Calculated properties

Task: estimate the DFT (LDA) result for cubic AgBC4N4 [P-43m, #215].
Answer: calculated band gap 4.30 eV

Task: estimate the DFT-r2SCAN result for trigonal V2O [P-3m1, #164].
Answer: volume 10.4 Å^3/atom